LaCuI (space group C2/m), orbitals: Cu I La
functional: r²SCAN+rVV10
share of La f in the states at a free layer's Fermi level: 8 %